Calculated properties

[r2SCAN+U] rhombohedral ZnMoO2 in R-3m, no. 166: percent change in lattice parameter a per 1% change in volume = 0.53, percentage change in lattice constant c for a volume change of 1% = -0.06
[r2SCAN+rVV10] tetragonal ordered CdTe0.5Se0.5 in P-4m2, no. 115: percent change in lattice parameter a per 1% change in volume = 0.32, percentage change in lattice constant c for a volume change of 1% = 0.35